Simulation summary

Compound; Symmetry; Case; Theory; Remark; Phononic thermal conductivity kph at 200 K [W m-1 K-1]; Phononic thermal conductivity kph at 400 K [W m-1 K-1]; Phononic thermal conductivity kph at 600 K [W m-1 K-1]
4H-SiC; P63mc; Cu on C's site, 4H polytype, quasi-cubic (k) C site, neutral, 3 unpaired electrons, 1e20 defects/cm³, averaged over directions; HSE06 (partly with r2SCAN force constants) + T-matrix and Boltzmann transport; "the same calculation in r2SCAN missed its lab check; leaves out scattering by the defect's spin or reorientation; from a small supercell, whose images affect the defect strongly"; 276; 133; 93.4